LiLa₃Y₃Al₃Se₁₄ (P1, #1) / Meep, on r2SCAN+rVV10 with the gap of HSE06 / metalens zone efficiency at 532 nm 79 %